DFT results

Calculations on La2Rh4ZnSn3 in P-4m2, #115 with r2SCAN meta-GGA yield a mean Bader basin volume (La) of 22.4 Å³, a mean Bader basin volume (Rh) of 22.3 Å³, a mean Bader basin volume (Zn) of 15.2 Å³ and a mean Bader basin volume (Sn) of 20.7 Å³.
With r²SCAN+U, we obtain for Sr4Fe3MoO12 in P4/mmm, #123 a mean Bader basin volume (Sr) of 15.7 Å³, a mean Bader basin volume (Fe) of 7.1 Å³, a mean Bader basin volume (Mo) of 8.0 Å³ and a mean Bader basin volume (O) of 12.4 Å³.
Calculations on Na3Mn(CO3)(PO4) in P21/m with r²SCAN+U yield a mean Bader basin volume (Na) of 8.5 Å³, a mean Bader basin volume (Mn) of 10.5 Å³, a mean Bader basin volume (C) of 3.6 Å³, a mean Bader basin volume (P) of 2.8 Å³ and a mean Bader basin volume (O) of 16.0 Å³.
Calculations on BaSnO3 in C2/c, #15 with r2SCAN meta-GGA yield a mean Bader basin volume (Ba) of 25.1 Å³, a mean Bader basin volume (Sn) of 10.8 Å³ and a mean Bader basin volume (O) of 15.8 Å³.
With r2SCAN meta-GGA, we obtain for Li5US5 in C2/m, #12 a mean Bader basin volume (Li) of 4.0 Å³, a mean Bader basin volume (U) of 17.8 Å³ and a mean Bader basin volume (S) of 34.9 Å³.
Calculations on MgRh2Ga5 in Immm with r2SCAN meta-GGA yield a mean Bader basin volume (Mg) of 6.6 Å³, a mean Bader basin volume (Rh) of 21.5 Å³ and a mean Bader basin volume (Ga) of 15.5 Å³.
Calculations on TaRhPt2 in I4/mmm, #139 with r2SCAN meta-GGA yield a mean Bader basin volume (Ta) of 11.9 Å³, a mean Bader basin volume (Rh) of 14.8 Å³ and a mean Bader basin volume (Pt) of 17.0 Å³.
Calculations on V4FeNi15 in P4/mmm with r2SCAN meta-GGA yield a mean Bader basin volume (V) of 9.1 Å³, a mean Bader basin volume (Fe) of 10.2 Å³ and a mean Bader basin volume (Ni) of 11.5 Å³.